First-principles data

clean ($\bar{1}$11) face of HfO$_{2}$ in the monoclinic phase, surface O atom (bonded to 2 Hf, and to Co of the adsorbate; 0.1 Å above the adsorbate-free surface's top heavy atom) beside reacted dicobalt hexacarbonyl tert-butylacetylene (rearranged), surface coverage 0.76 nm⁻²; r2SCAN+rVV10 (remark: other products may be lower); minimum bond distance r$_{min}$(O–Hf): 2.08 angstrom; longest O-Hf bond distance: 2.09 angstrom; bond length between surface O and adsorbate Co: 1.99 angstrom